the reaction RuCp2* → Ru(Cp)* + (Cp)* on Ru(0001) precovered with 7.5 NH per nm² (supercell area of 1.59 nm²) was studied in rev-vdW-DF2 (remark: this method missed its lab check on clean surfaces' barriers; the barrier may be too high, as the path starts above the reactants' lowest state; DFT didn't follow the whole path; it binds differently on the clean surface; the clean surface's value is doubtful), where its ΔΔE_TS (covered − clean, each vs. gas phase) equals 1.04 eV.
Within PBEsol + harmonic transition-state theory on rescaled r2SCAN geometries and vibrations, Br migration by the interstitial mechanism in Mo [Im-3m] (under 1 bar of Br2, as if the solution stayed dilute and no compound formed) (remark: not checked against measurements; the small cell strains the interstitial, raising its energy; the small cell strains the saddle, raising its energy; rough, as the barrier is comparable to kT) is found to have a log10 permeability in atoms/(m·s) at 100 °C of -93.0, a log10 permeability in atoms/(m·s) at 400 °C of -44.0 and a log10 permeability in atoms/(m·s) at 800 °C of -21.3.
Within PBE0-D3(BJ)//ωB97X-D3(BJ), the gas-phase abstraction Ru(C2H5)Cp(CO)2 + NH2 → Ru(CH3CH)Cp(CO)2 + NH3 (remark: the same calculation in ωB97M-V missed its lab check on activation energies) is found to have a 298 K activation enthalpy for the doublet channel measured from the separated-reactant asymptote of -7.6 kJ mol⁻¹.
Within RPBE, interstitial H at the (110) twin boundary in MnP-type NiSi (one solute atom per 0.68 nm²) (remark: not checked against measurements; the fracture surfaces are metastable) is found to have a Rice-Wang change in work of separation per solute atom, solute at its most stable site on either fracture surface (negative if embrittling) of -1.26 eV.
Within DFT-r2SCAN, CoSi2 [Fm-3m] (fluorite-type structure, in tension along [100], other stresses relaxed) (remark: this method missed its lab check; run without spin, though a magnetic state lies lower at the highest stress; in r2SCAN an instability sets in before the peak) is found to have an ideal tensile strength σ_ideal at the first Cauchy stress maximum of 42.7 GPa and an ideal strength to Young's modulus ratio of 0.299.
Within HSE06 + Boltzmann transport with a constant mean free path, LaNi2Al3 [#63] (r²SCAN geometry, cell setting with c < b < a) (remark: not checked against measurements) is found to have an orbital magnetoresistance with the field perpendicular to the current (three-axis average, field × mean free path = 100 T nm) of 2.0 %, an orbital magnetoresistance with the field perpendicular to the current (three-axis average, field × mean free path = 1000 T nm) of 56 %, a three-axis-averaged longitudinal orbital magnetoresistance at Bλ = 100 T·nm of 1.1 % and a three-axis-averaged longitudinal orbital magnetoresistance at Bλ = 1000 T·nm of 19 %.
the Cr(110)/w-AlN(0001)/Cr(110) capacitor in short circuit (8 cation planes thick, bcc Cr strained to fit the film, abrupt single-domain model, at the interface that the polarization points toward) was studied in r2SCAN+rVV10 (remark: not checked against measurements), where its interlayer spacing between the last cation layer of the film and the first electrode layer equals 2.48 Å, its rumpling of the electrode's first atomic plane equals 0.29 Å, its area-normalized Bader charge of the adjacent half-electrode equals -4.01 e/nm², its average net Bader charge of the outermost N in the film equals -2.39 e and its height of the film's outermost N atom relative to its last cation plane equals -0.63 Å.
Within LAK on r2SCAN geometries, Ge (Fd-3m) doped with 0.463 at.% substitutional As (2.0×10²⁰ cm⁻³) (periodically repeated neutral dopants, lattice constants fixed at the undoped r2SCAN values, no SOC, L-point conduction band edge) (remark: the same calculation in HSE06 missed its lab check) is found to have a calculated energy gap change due to doping, between the band edges of host character of -0.020 eV.
ScPdZn [Cmcm] (r2SCAN structure, axes a < c < b) was studied in r2SCAN+SOC + Boltzmann transport with a constant relaxation time (remark: the same calculation in r2SCAN missed its lab check on Hall coefficients for a constant mean free path; the mean Hall coefficient's sign depends on the scattering that is assumed), where its ordinary low-field Hall coefficient RH for B ∥ a at 295 K (negative for electrons) equals -0.241 ×10⁻¹⁰ m³/C, its ordinary RH at 295 K (H ∥ b, low-field limit, negative if electron-like) equals -0.479 ×10⁻¹⁰ m³/C, its ordinary weak-field Hall coefficient at 295 K with the field along the c axis (negative for electron-like carriers) equals -0.666 ×10⁻¹⁰ m³/C and its direction-averaged initial slope dρ_H/dB of the ordinary Hall resistivity at 295 K (negative if electron-like) equals -0.462 ×10⁻¹⁰ m³/C.
Within r2SCAN ΔSCF, a Ga atom (neighbours O at 1.88, 1.95, 1.96 and 2.21 Å; H at 1.53 Å; nearest metal Ga at 3.05 Å; 1.53 Å from the defect) at an O vacancy holding two H (charge 0; as two H on metals; the missing O was bonded to 1 In and 2 Ga; nearest metals Ga at 2.1 Å, Ga at 2.4 Å, In at 2.5 Å, Ga at 2.9 Å and Ga at 3.3 Å) in a-InGaZnO (In:Ga:Zn = 1:4:1) (remark: not checked against measurements; a learned potential made the glass) is found to have a Ga 2p core-level binding energy shift relative to the Ga average in the defect-free film of -0.53 eV.
Within HSE06-D3//r2SCAN+rVV10, SiH3(NMe2) adsorbed on β-Si3N4(0001) with 6.0 NH2 and 6.0 NH per nm² (molecularly adsorbed at 0.67 per nm²) (remark: not checked against measurements) is found to have an adsorption energy E_ads (negative = exothermic) of -0.45 eV.
Within r2SCAN-D4/SMD//B3LYP-D4 with no outer waters, the aqueous equilibrium [CeF5(H2O)2]⁻ + F⁻ ⇌ [CeF6]²⁻ + 2 H2O (remark: the same calculation in ωB97M-V/SMD missed its lab check; the method's mean absolute error on like measurements is 8.8 log units) is found to have a log stability constant (log₁₀ K) at 25 °C of 15.9.
An O atom (bonded to 3 In and 1 Ga; 3.52 Å from the defect) at an O vacancy (charge 0; the missing O was bonded to 4 In; nearest metals In at 2.0 Å, In at 2.1 Å, In at 2.5 Å, In at 2.5 Å and Ga at 3.5 Å) in amorphous InGaZnO4 of low density (5.53 g/cm³) was studied in LAK on r2SCAN geometries (remark: such values missed their lab check; a learned potential made the glass), where its NQCC C_Q for ¹⁷O equals -1.91 MHz.
Within ωB97X-D3(BJ), gaseous Hf(SiH3)4 (name: tetrakis(silyl)hafnium) is found to have a distance from central Hf to ligand Si of 2.716 Å, a narrowest Si–Hf–Si angle of 109 deg and a maximum Si-Hf-Si angle of 110 deg.
Within DFT-r2SCAN, an In atom (bonded to 6 O; to 7 O without the defect; 2.65 Å from the defect) at interstitial H (charge -1; as a hydroxyl; nearest metals Ga at 2.4 Å, In at 2.6 Å, In at 2.6 Å, Ga at 2.8 Å and In at 2.9 Å) in amorphous In-Ga oxide (In:Ga = 2:1) (remark: such values missed their lab check, which had only other elements; a learned potential made the glass; metals trap two of the electrons, and in HSE06 such forms are almost never as stable as charge +1) is found to have a ¹¹⁵In nuclear quadrupole coupling constant (C_Q) of 219 MHz and an asymmetry parameter η of the electric field gradient tensor of 0.70.
Within transition-state theory on ωB97M-V//r2SCAN+rVV10, MoO2Cl2 adsorbed on a full inhibitor layer of acetic acid (bound by AcOH + OH* → C2H3O2* + H2O; 0.7 per nm²) on methylated amorphous SiO2 (a model of SiOCH), with 2.8 Si-CH3 and 1.4 OH per nm² (1.45 nm² cell, gas at 10 Pa) (remark: not checked against measurements; one patch of a glass that a learned potential made; the slab may have a lower form; with estimated vibrations) is found to have a log10 θeq of the intact molecule at 400 °C, neglecting reactions of -8.9.